Calculated properties

Task: estimate the r2SCAN result for rhombohedral Sn4PbGe5 (#160).
Answer: DOS near EF (about ±0.2 eV) 0.092 states/eV per atom

Task: estimate the PBE result for a two-dimensional (2D) nanosheet of TiMo3Se4Te4.
Answer: DOS near EF (about ±0.2 eV) 0.386 states/eV per atom